Calculated properties

| crystal | symmetry | functional | density of states within about 0.2 eV of the Fermi level [states/eV per atom] |
|---|---|---|---|
| ZrTiMoN3 | No. 156 | rSCAN | 0.495 |